Compound; Space group; System; Functional; Computed Eg (direct) [eV]
Sn2GeSi; R3m; -; r²SCANh; 0.541
BeAg2TiS4; I-42m; -; SCAN; 1.500
delafossite copper indium oxide; -; +2.4% shear strain between [0001] and [1-100]; SOGGA; 0.695
CdTlGaSe2Te2; C2; on the lattice of CdInGaSe2Te2; DFT-HSE06; 1.209